* rhombohedral YMn2O4 (No. 166): PBE density of states within about 0.4 eV of the Fermi energy 0.351 states/eV per atom, spin polarisation of the electronic states near the Fermi level 98.92 %, maximum local spin moment 3.943 μ_B, energy per atom referenced to the C2/c structure 55.33 meV per atom
* orthorhombic NbTi3O8 (No. 71), (001) biaxial strain, ε = -1.5%: PBE (remark: doubtful: the average over energy may be far from the value at the Fermi level itself, and can even change the other way) density of states within about 0.4 eV of the Fermi energy 0.340 states/eV per atom
* monoclinic AuCu5Sn4Bi2 (No. 8): LDA density of states within about 0.4 eV of the Fermi energy 0.381 states/eV per atom
* orthorhombic WPdSi (No. 62), (001) biaxial strain, ε = +1%: PBE density of states within about 0.4 eV of the Fermi energy 0.513 states/eV per atom, strain energy 2.373 meV per atom, average in-plane stress (tensile positive) 2.571 GPa
* Pd3Bi2Se2 (C2/m), +3% biaxial strain in the (010) plane: r²SCAN density of states within about 0.4 eV of the Fermi energy 0.296 states/eV per atom
* trigonal HfZrCr4N6 (No. 156): rSCAN density of states within about 0.4 eV of the Fermi energy 0.180 states/eV per atom, spin polarisation of the electronic states near the Fermi level -32.24 %, maximum local spin moment 2.841 μ_B
* monoclinic ZrNbRu2Si2 (No. 6), (010) biaxial strain, ε = -1%: PBEsol density of states within about 0.4 eV of the Fermi energy 0.587 states/eV per atom, strain energy 2.311 meV per atom, average in-plane stress (tensile positive) -2.655 GPa
* trigonal Nb4CN3 (No. 156), P3m1 configuration, 12% heteroatomic pairs: r2SCAN+D3(BJ)-ATM density of states within about 0.4 eV of the Fermi energy 0.394 states/eV per atom, E − E(P-6m2 ordering) -25.01 meV per atom
* Sn3Si4C3Ge4 (R3m): r²SCAN density of states within about 0.4 eV of the Fermi energy 0.248 states/eV per atom
* Nb4C3Si MAX phase: rev-vdW-DF2 density of states within about 0.4 eV of the Fermi energy 0.408 states/eV per atom
* tetragonal Ta3SbS10 (No. 99): r2SCAN+rVV10 density of states within about 0.4 eV of the Fermi energy 0.254 states/eV per atom
* tetragonal Cs2ScTa2O8 (No. 123): r²SCAN (remark: doubtful) density of states within about 0.4 eV of the Fermi energy 0.383 states/eV per atom
* monoclinic TiNbN2 (No. 12), under uniaxial strain of +1.6% in the [100] direction, other dimensions fixed: LDA density of states within about 0.4 eV of the Fermi energy 0.430 states/eV per atom, strain energy 4.244 meV per atom, σ (uniaxial, tension positive) 8.671 GPa
* hexagonal Cd2ZnO3 (No. 187): PBEsol density of states within about 0.4 eV of the Fermi energy 0.151 states/eV per atom
* VNbO4 (P21/c), spins alternating (001) planes: PBE density of states within about 0.4 eV of the Fermi energy 0.536 states/eV per atom, maximum local spin moment 1.516 μ_B, energy relative to the ferromagnetically initialized configuration 121.3 meV per V atom
* orthorhombic TiTaNb5Ru7 (No. 38), under uniaxial strain of +2% in the [100] direction, other dimensions fixed: PBE density of states within about 0.4 eV of the Fermi energy 0.892 states/eV per atom, σ (uniaxial, tension positive) 6.960 GPa
* tetragonal MgVPCl (No. 123), at the lattice parameters of MgVPBr: revPBE (remark: doubtful) density of states within about 0.4 eV of the Fermi energy 0.671 states/eV per atom
* monoclinic Sn6As3I2Cl (No. 12), at a pressure of 0.5 GPa: r²SCAN density of states within about 0.4 eV of the Fermi energy 0.111 states/eV per atom
* trigonal Sn4Ge7Si (No. 156), under biaxial strain of +1.6% in the (0001) plane, other dimensions fixed: LDA density of states within about 0.4 eV of the Fermi energy 0.143 states/eV per atom, average in-plane stress (tensile positive) 2.212 GPa
* orthorhombic WTiO4 (No. 30): PBEsol density of states within about 0.4 eV of the Fermi energy 0.638 states/eV per atom
* TiTaNb5N7 (Cm): SCAN density of states within about 0.4 eV of the Fermi energy 0.395 states/eV per atom
* hexagonal W2MoReS8 (No. 187), +4.5% [1-100]/[11-20] shear strain: optB88-vdW density of states within about 0.4 eV of the Fermi energy 0.273 states/eV per atom
* SnSi11 (P3m1), -2.25% biaxial strain in the (0001) plane: PBEsol density of states within about 0.4 eV of the Fermi energy 0.096 states/eV per atom, strain energy 14.08 meV per atom, average in-plane stress (tensile positive) -4.774 GPa
* monoclinic Ru3AuAlB7 (No. 6): rSCAN density of states within about 0.4 eV of the Fermi energy 0.254 states/eV per atom